At the r2SCAN level, Li2InGaSe4 [I-4] (+3% uniaxial strain along [001], other dimensions held) shows an E_strained − E_unstrained of 3.678 meV atom⁻¹ and a uniaxial stress (tension positive) of 1.569 GPa.
According to PET-OMAD-S (machine-learned potential), gahnite (zinc aluminate) (under uniaxial strain of -0.75% in the [110] direction) has an E_strained − E_unstrained of 0.479 meV atom⁻¹ and a uniaxial stress (tension positive) of -2.149 GPa.